1. NiSi in P63/mmc: DFT-PBE DOS at the Fermi level 0.460 states/eV per atom, mean Fermi velocity ⟨v$_F$⟩ 7.213 10⁵ m/s
2. MgNiTe$_2$ (magnesium nickel telluride) in P$\bar{4}$m2: revPBE DOS at the Fermi level 0.915 states/eV per atom, mean Fermi velocity ⟨v$_F$⟩ 3.420 10⁵ m/s
3. trigonal WVS2Te2 in P3m1, +4.5% biaxial strain in the (0001) plane, other dimensions held: DFT-PBE DOS at the Fermi level 0.406 states/eV per atom, spin polarisation near the Fermi level -69.47 %, maximum local spin moment 0.954 Bohr magnetons
4. CSi$_2$ in C2/m: DFT-r2SCAN DOS at the Fermi level 0.184 states/eV per atom
5. Ti$_2$Se$_3$Te in P3m1: LAK DOS at the Fermi level 0.382 states/eV per atom
6. Hf$_3$NbC$_4$ (hafnium niobium carbide) in Pm$\bar{3}$m, at 4 GPa: DFT-PBE (remark: doubtful) DOS at the Fermi level 0.192 states/eV per atom
7. Mo$_2$IrCu intermetallic in Pmm2, at 6 GPa: DFT (LDA) DOS at the Fermi level 0.653 states/eV per atom, mean Fermi velocity ⟨v$_F$⟩ 4.172 10⁵ m/s
8. WSiC$_2$ in P$\bar{4}$m2: rVV10 DOS at the Fermi level 0.702 states/eV per atom, mean Fermi velocity ⟨v$_F$⟩ 4.024 10⁵ m/s